When diffusion of Zr-site Ge via Zr vacancies in rock salt ZrN (path: the lowest for long-range travel) is calculated with RPBE (remark: a rival form or path lies close; not checked against measurements), the lowest principal value of the saddle's elastic dipole less the ground state's orientation average (positive if it expands the crystal) is 3.9 eV, the middle principal value of the saddle's elastic dipole less the ground state's orientation average (positive if it expands the crystal) is 8.1 eV and the highest principal value of the saddle's elastic dipole less the ground state's orientation average (positive if it expands the crystal) is 21.8 eV.
When an O atom (bonded to 1 In and 3 Zn; 3.68 Å from the defect) at an O vacancy with one H 2.1 Å away (charge -1; as H on metal; the missing O was bonded to 2 Ga and 1 Zn; the metals nearest to the vacant site are Ga at 1.4 Å, Ga at 1.4 Å, Zn at 2.1 Å, In at 3.1 Å and Zn at 3.1 Å) in a-InGaZnO (In:Ga:Zn = 1:1:2) is calculated with HSE06 on r²SCAN geometries (remark: such values missed their lab check; a learned potential made the glass; metals trap two of the electrons, and in HSE06 such forms are almost never as stable as charge +1), the quadrupole coupling C_Q of ¹⁷O is -3.31 MHz.
We ran HISS on C on Si's site near the interface of SiO2 on the polar faces of 4H-SiC (5.2 Å into the amorphous SiO2 from interface 2, the C face, (000-1), of 4H-SiC against SiO2, at a site bonded to 4 O, Fermi level at the VBM of 4H-SiC, against graphite and Si) (remark: one site in one model; not converged with the cell's size; not checked against measurements) and found that its formation energy (charge -2) is 16.82 eV.
We ran r²SCAN-D4//ωB97X-D3(BJ) on the addition reaction VOCl3 + BCl3 → V(BCl2O)Cl4 in the gas phase (remark: not checked against measurements) and found that its transition-state enthalpy at 298 K (relative to the separated reactants, singlet path, step 2 of 2) is 29.7 kJ/mol.
We ran r2SCAN on an O atom (bonded to 1 In and 2 Ga; 3.24 Å from the defect) at interstitial H (charge -1; as a hydroxyl; nearest metals Ga at 2.4 Å, Ga at 2.5 Å, In at 2.6 Å, Ga at 3.0 Å and Ga at 3.1 Å) in amorphous InGaO_x (In/Ga = 1/5) (remark: not checked against measurements; a learned potential made the glass; metals trap two of the electrons, and in HSE06 such forms are almost never as stable as charge +1; without the cell's charged background, about 0.2 eV higher per unit of positive charge; with the core hole its sign may differ) and found that its initial-state O 1s binding-energy shift (relative to its element's mean in the defect-free film) is 0.46 eV and its initial-state O 1s binding-energy shift (relative to the same atom without the defect) is 0.09 eV.
When the aqueous cleavage of the Ge-H bond of GeH2(SiH3)-H (a cluster model of SiGe) by water (helped by NH3) (3 further explicit waters, etchant at 1 mol/L, direct path with no adduct) is calculated with ωB97M-V/SMD//B3LYP-D4 (remark: this method missed its lab check), the electronic energy of the reactant complex relative to the separated reactants is -19.8 kJ/mol, the electronic energy of the transition state relative to the separated reactants (Ge-O forms, Ge-H breaks and 2 H transfers) is 108.6 kJ/mol and the electronic energy of the product complex relative to the separated reactants is 2.0 kJ/mol.
We ran BEEF-vdW on rev-vdW-DF2 geometries on an ordered monolayer of the sulfonic acid C8H18O3S (R-SO3H → RSO3* + ½ H2, R = octyl) on bare Pt(111) (5 molecules per nm², 1 per cell) (remark: not checked against measurements) and found that its work function of the uncoated surface is 5.92 eV.
When an isolated Si adatom on fully H-terminated diamond(111), one H per top C atom is calculated with r²SCAN+rVV10 (remark: this method missed its lab check on barriers), the hopping diffusion barrier in the easiest direction is 0.096 eV.